{"compound": "gas-phase reaction AlCp3 → AlCp2 + Cp", "method": "ωB97M-V//PBE0-D3(BJ)", "remark": "not checked against measurements", "bond dissociation enthalpy at 298 K [kJ/mol]": 272.4, "free energy change ΔG for the reaction at 298 K, 1 bar [kJ/mol]": 216, "free energy change ΔG for the reaction at 500 K, 1 bar [kJ/mol]": 177, "free energy change ΔG for the reaction at 700 K, 1 bar [kJ/mol]": 139}
{"compound": "single Cu atom on unsupported 1H-phase WS₂ monolayer with a W vacancy and three of the S atoms bonded to it also missing, cut from the upper face", "method": "RPBE on r2SCAN+rVV10 geometries", "remark": "not checked against measurements; leaving the opening costs more", "E_a for penetration of the sheet from above, from the landing site [eV]": 0.01, "out-of-plane diffusion barrier across the sheet from the bottom side, from the landing site [eV]": 0.00}
{"compound": "gas-phase dissociative ionization e⁻ + GaH3(OMe2) → GaH3⁺ (as loosely held pieces) + Me2O + 2 e⁻", "method": "r2SCAN-D4//ωB97X-D3(BJ)", "remark": "not checked against measurements", "E_th (thermochemical, 0 K) [eV]": 10.83}
{"compound": "clean (110) surface of tungsten", "system": "reaction [C4H11O3P]* + Ru(tmm)(CO)3 → [C4H11O3P]Ru(tmm)(CO)2* + CO (Ru(tmm)(CO)3 = tricarbonyl(trimethylenemethane)ruthenium) at a full inhibitor layer of butylphosphonic acid (bound by BuPO3H2 → PC4H10O3* + ½ H2; 5.4 per nm²), less one molecule per cell,, slab cell with a surface area of 1.48 nm²", "method": "rev-vdW-DF2//r2SCAN+rVV10", "remark": "not checked against measurements; a structure isn't fully relaxed; from a constrained structure, not a true saddle; the reference layer relaxed to a lower form", "TS energy relative to separated reactants [eV]": 3.87, "activation energy E_a referenced to the adsorbed state [eV]": 4.22}
{"compound": "m-HfO₂", "system": "(V(O)–Ti(Hf)) defect complex, charge -2, spin 1, on the O site with 4 Hf at a mean 2.20 Å, about C1 symmetry, nucleus: Ti with 6 O at 2.13 to 2.29 Å, part of the defect and with the most spin", "method": "HSE", "remark": "transition-metal guests' couplings missed their lab check; much of the isotropic part may be the PAW potential's error; the orbital term is left out, and may be large", "principal titanium-47 hyperfine parameter closest to zero [MHz]": 27.3, "⁴⁷Ti principal hyperfine coupling constant (intermediate in magnitude) [MHz]": 29.4, "⁴⁷Ti hyperfine matrix eigenvalue with the largest absolute value [MHz]": 38.0, "core contribution to A_iso(⁴⁷Ti) [MHz]": 46.8}
{"compound": "gaseous ZnPh2", "system": "name: diphenylzinc", "method": "r2SCAN-D4//ωB97X-D3(BJ)", "remark": "not checked against measurements; the ion is at best metastable", "adiabatic electron affinity E_ea [eV]": 0.08, "negative-ion vertical detachment energy [eV]": 1.06}
{"compound": "reaction Pt(cyclo[CH2CH2CHCHCH2CHCHCH])(CH3)2* → Pt(CH3)2* + cyclo[CH2CH2CHCHCH2CHCHCH]* on Si-terminated PtSi(011) (axes b < a < c)", "method": "r2SCAN+rVV10//rev-vdW-DF2", "remark": "this method puts whole depositions too far uphill; a pose with a barely broken bond is lower; the surface itself rearranges", "surface reaction energy ΔE, each adsorbate in its own cell [eV]": -1.10}
{"compound": "180° domain wall on the (213̄0) plane in wurtzite MgSe", "system": "IDB*-type boundary kinked every 2½ cells, advancing by displacement of its kinks", "method": "GGA-PBEsol", "remark": "not checked against measurements", "domain-wall energy [mJ/m²]": 83.7, "domain-wall motion barrier per unit wall area [mJ/m²]": 57.1, "domain-to-domain polarization change, ΔP [μC cm⁻²]": 99.9}
{"compound": "third transition state in the aqueous cleavage of the Sn-O bond of Sn(OH)3-OGa(OH)2(H2O) (a cluster model of an oxide of In, Ga, Zn or Sn, such as IGZO or ITO) by H2O2 (keeping its O-O bond)", "system": "3 further explicit waters, etchant at 1 mol/L, a path on which the metal first binds the new group; at this point: 2 H transfers", "method": "ωB97M-V/SMD//B3LYP-D4", "Sn(central)–O(leaving) Wiberg index": 0.22, "central Sn atomic charge (IAO) [e]": 1.94, "leaving O atom charge (IAO) [e]": -0.75}
{"compound": "ZB GaN containing hafnium dopants on 12.5% of cation sites and compensating cation vacancies at a site fraction of 4.17%", "system": "no applied stress, one SQS realization with cell contents Ga₄₀Hf₆N₄₈", "method": "GGA-PBEsol", "remark": "not checked against measurements", "a-axis lattice constant [angstrom]": 4.536}
{"compound": "Hf-alloyed SrTiO₃ perovskite with 1 Hf on the Ti sublattice per 4 formula units", "system": "-3% biaxially strained (001) layer, P4 symmetry, pseudocubic setting with a ≤ b, single domain, fixed cell at 0 K", "method": "GGA-PBEsol", "remark": "the same calculation in r2SCAN+rVV10 missed its lab check; for one orientation of the dopants; the cell is polar, so this may be a frozen ferroelectric's response; omits the quantum motion that keeps real SrTiO3 non-polar", "Tr(ε_static)/3": 62.5, "static ε_r perpendicular to the film surface": 41.1, "ε_a(0)": 73.2, "zero-frequency dielectric constant for E ∥ b": 73.2, "c-axis static dielectric constant": 41.1}
{"compound": "a rearranged form of amorphous Si3N4 with NH2 and NH, after adsorbing 1.7 HCl per nm²", "system": "1.16 nm² cell", "method": "r2SCAN+rVV10", "remark": "a rebuilt layer, which a real surface needn't reach; from a provisional projection; one patch of a glass that a learned potential made", "Cl-Si ICOHP (avg.), added Cl attached to 1 Si [eV]": -7.37, "average Cl–Si ICOBI of added Cl atoms coordinated to 1 Si": 0.83}
{"compound": "O vacancy decorated with NH near the interface of amorphous HfO₂ on amorphous In₂O₃", "system": "at a depth of 0.0 Å in amorphous HfO₂ from interface 1", "method": "HSE", "remark": "one site in one model; the passivant doesn't stay bonded at the defect; its depth differs with its charge; this method missed its lab check", "14N isotropic hyperfine interaction at the main spin-bearing atom, charge state +3 [MHz]": 23.7}
{"compound": "gaseous ZrCl4(py)", "system": "name: tetrachloro(pyridine)zirconium", "method": "ωB97M-V//ωB97X-D3(BJ)", "C(2p) character of the hole left by vertical ionisation [%]": 90, "Cl(3p) character of the hole left by vertical ionisation [%]": 8, "RMS radius of the orbital vacated by vertical ionization [angstrom]": 2.1}
{"compound": "Na2In", "space_group": "C2221", "system": "r2SCAN structure, axes a < c < b", "method": "GGA-PBEsol", "remark": "its Fermi surface is small, so slight doping could change this greatly", "ballistic conductance per unit area across the (111) plane [×10¹⁵ S/m²]": 0.0442}
{"compound": "wurtzite BeO", "system": "Li(Be), most stable geometry for each charge state", "method": "DD-r2SCAN", "remark": "not checked against measurements", "lowest of the three principal elastic dipole components, charge +1, Fermi level pinned to the VBM (positive = lattice dilation) [eV]": 7.9, "elastic dipole P_mid (intermediate eigenvalue, positive for outward expansion of the crystal), charge +1, E_F = VBM [eV]": 11.6, "maximum principal elastic dipole, charge +1, E_F − E_VBM = 0 (positive for expansion) [eV]": 12.3}
{"compound": "hydroxylated α-Al₂O₃ substrate, (0001) face, bridging OH site density 15.3 nm⁻²", "system": "reaction O-H* + Hf(NEtMe)4 → O-Hf(NEtMe)3* + HNEtMe (first ligand exchange), lateral cell area of 1.37 nm²", "method": "rev-vdW-DF2//r2SCAN+rVV10", "remark": "r2SCAN+rVV10 missed its lab check on barriers; includes a rearrangement after desorption", "overall reaction barrier, maximum energy rise from any state to a subsequent state, including product desorption [eV]": 0.42}
{"compound": "hydroxylated (0001) surface of hexagonal La₂O₃ with 10.0 OH groups per nm²", "system": "HfCl4 adsorbed, slab cell with a surface area of 1.20 nm²", "method": "transition-state theory on HSE06-D3(BJ)//r2SCAN+rVV10", "remark": "not checked against measurements; includes a rearrangement of the surface; the slab has a lower form; the surface has many forms, and lower ones may exist", "Arrhenius parameter E_a of molecular desorption at 250 °C [eV]": 4.14, "lg(k_des/s⁻¹), molecular desorption, T = 150 °C": -30.4, "lg(k_des/s⁻¹), molecular desorption, T = 250 °C": -20.9, "lg(k_des/s⁻¹), molecular desorption, T = 350 °C": -14.5, "lg(k_des/s⁻¹), molecular desorption, T = 450 °C": -9.9}
{"compound": "β-Ga₂O₃", "space_group": "C2/m", "system": "Cl(O), charge +1, on the O site with 3 Ga at 1.84 to 1.94 Å, atom: O with 4 Ga at 1.89 to 2.06 Å, 2.9 Å from the defect", "method": "r2SCAN ΔSCF", "remark": "such values missed their lab check", "O 1s binding energy shift with respect to the corresponding site in the pristine bulk [eV]": 0.56, "O 1s core-level binding energy shift relative to the average over O sites in the perfect crystal [eV]": 0.66, "O 1s BE shift due to initial-state effects, relative to the same lattice site in the pristine bulk [eV]": 0.64, "final-state term of the O 1s CLS (referenced to the equivalent site in the defect-free bulk) [eV]": -0.08}
{"compound": "C49 HfSi₂", "system": "(100) single crystal, in-plane transport perpendicular to [001], fully diffuse surface scattering (p = 0)", "method": "r2SCAN + a Boltzmann size-effect model", "remark": "not checked against measurements; its bulk resistivity comes from a calculation that missed its lab check", "295 K resistivity of a square nanowire, 5 nm × 5 nm cross-section [uOhm cm]": 130, "295 K resistivity of a square nanowire, 10 nm × 10 nm cross-section [uOhm cm]": 83.0, "295 K resistivity of a square nanowire, 20 nm × 20 nm cross-section [uOhm cm]": 59.0}
{"compound": "amorphous mixed oxide of indium, gallium and zinc in the atomic proportions 3:1:1", "system": "O atom (bonded to 2 In and 2 Zn at 2.00 to 2.21 Å), defect-free, melt-quenched sample 2", "method": "r²SCAN", "remark": "such values missed their lab check; a learned potential made the glass; the sign means little, as η is near 1", "¹⁷O NMR quadrupolar coupling parameter C_Q [MHz]": -2.13, "quadrupolar asymmetry parameter η_Q": 0.91}
{"compound": "Si(111):H (1 H per top Si)", "system": "etch step (*Si)3Si• + PF5(g) → (*Si)3SiF + PF4(g) (the dangling bond taking F from PF5), 1.15 nm² slab model", "method": "HSE06-D3(BJ)//r2SCAN+rVV10 with a ωB97M-V cluster correction", "remark": "not checked against measurements", "E_ads = E(surface + reactant) − E(surface) − E(reactant) [eV]": -0.22, "net energy change from isolated reactants to isolated products [eV]": -0.21, "ΔE (separated reactants → adsorbed products) [eV]": -0.47, "desorption energy E_des of the volatile product [eV]": 0.26}
{"compound": "gas-phase dissociative ionization e⁻ + Al(OEt) → Al + OEt⁺ (rearranged) + 2 e⁻", "method": "CCSD(T)//ωB97X-D3(BJ)", "remark": "not checked against measurements", "E_th (thermochemical, 0 K) [eV]": 11.39}
{"compound": "Hf₀.₅Zr₀.₅O₂, tetragonal, S.G. P42/nmc, 6.25% of cation sites occupied by Ge", "system": "polar-phase (001) in-plane lattice, ε_∥ = -3%, this phase in its lowest-energy epitaxial orientation, single quasirandom Hf₁₅Zr₁₅Ge₂O₆₄ supercell", "method": "LDA", "remark": "the same calculation in r2SCAN+rVV10 missed its lab check; the tetragonal cell is distorted, and is tetragonal only on average", "⟨ε^S⟩, static relative permittivity": 29.5, "out-of-plane static k value at fixed strain (4-fold axis perpendicular to the film plane)": 18.6, "minimum principal value of the static relative permittivity tensor at fixed strain": 18.6, "intermediate principal static dielectric constant at constant strain": 32.3, "largest principal static relative permittivity ε^S": 37.8}
{"compound": "Ga dangling bond (two As and one O neighbours) near the interface of Al₂O₃ on Ga-terminated GaAs(001)", "system": "distance into GaAs from interface 1: 0.7 Å (upper cation-terminated (001) face of GaAs, Al₂O₃ overlayer)", "method": "HISS", "remark": "one site in one model; the same calculation in HSE06 failed its lab check on Si and SiC", "defect effective U parameter centered on charge state 0 [eV]": -0.14}
{"compound": "wurtzite AlN with 25% Mg and 12.5% Ta on the cation sublattice", "system": "no applied stress, one SQS realization with cell contents Al₃₀Mg₁₂Ta₆N₄₈", "method": "GGA-PBEsol", "static relative permittivity ε_r normal to c at constant strain": 9.48, "static dielectric constant along c at fixed strain": 12.12}
{"compound": "gas-phase dissociative ionization e⁻ + GaMe2(OPh) → GaMe2 + OPh⁺ + 2 e⁻", "method": "PBE0-D3(BJ)//ωB97X-D3(BJ)", "remark": "not checked against measurements", "E_th (thermochemical, 0 K) [eV]": 12.04}
{"compound": "stack of α-In2Se3-type In2S3 (fourfold side up), α-In2Se3-type In2S3 (fourfold side down) and α-In2Se3-type In2S3 (fourfold side down) (bottom to top) in AcBbA BaAcB AbBcA stacking", "system": "site letters run upward through the stack, cations lowercase and anions uppercase", "method": "optB86b-vdW", "remark": "not checked against measurements; rough, as the gap is nearly or fully closed", "atom-averaged electrostatic potential of layer 2 minus that of layer 1 (counting from the bottom) [mV]": 126.6, "atom-averaged electrostatic potential of layer 3 minus that of layer 2 (counting from the bottom) [mV]": -1163.2}
{"compound": "a-SiO₂ (4.1 OH/nm²)", "system": "reaction O-H* + Ru(C6H6)(chd) → O-Ru(C6H6)(chd·H)* (Ru(C6H6)(chd) = (benzene)(1,3-cyclohexadiene)ruthenium) at a full inhibitor layer of bis(dimethylamino)dimethylsilane (bound by SiMe2(NMe2)2 + H* → SiC4H12N* + C2H7N; 2.1 per nm²), less one molecule per cell,, at a gas pressure of 10 Pa, in a 1.45 nm² simulation cell", "method": "transition-state theory on HSE06-D3(BJ)//r2SCAN+rVV10", "remark": "not checked against measurements; from a constrained structure, not a true saddle; one patch of a glass that a learned potential made; the product can fall back, so it assumes a further step that takes 1 s; the reference layer relaxed to a lower form; the slab has a lower form; with estimated vibrations", "log10 of the net rate per site in s⁻¹ at 150 °C, for this reaction in the absence of competing ones": -15.6, "log10 of the net rate per site in s⁻¹ at 250 °C, for this reaction in the absence of competing ones": -13.7, "log10 of the net rate per site in s⁻¹ at 350 °C, for this reaction in the absence of competing ones": -13.9}
{"compound": "w-AlN:B with B at 2.08% of cation sites", "system": "fully relaxed, one Al₄₇BN₄₈ SQS, lowest unconstrained polarization switching pathway found for 48 f.u.", "method": "r2SCAN+rVV10", "volume per cation site (TS) [Å3]": 20.94, "saddle-point c/a ratio": 1.620, "computed E_g (at the transition state) [eV]": 4.4}
{"compound": "gaseous Al(OiPr)2", "system": "name: diisopropoxoaluminium", "method": "r2SCAN-D4//ωB97X-D3(BJ)", "remark": "not checked against measurements", "vertical ionization potential [eV]": 7.85, "adiabatic IP (cation undergoes rearrangement) [eV]": 6.54, "VEA [eV]": 0.93, "adiabatic electron affinity E_ea [eV]": 1.40, "negative-ion vertical detachment energy [eV]": 1.80}
{"compound": "4H-SiC", "space_group": "P63mc", "system": "La on Si's site, 4H polytype, quasi-cubic (k) Si site, charge -1", "method": "HSE", "remark": "from a small supercell, whose images affect the defect strongly", "minimum principal value of the onsite force-constant tensor Φ_ii of the lanthanum atom [eV/Å²]": 20.1, "La self-force constant in the principal direction of intermediate stiffness [eV/Å²]": 20.1, "on-site force constant of La along the stiffest direction [eV/Å²]": 21.0}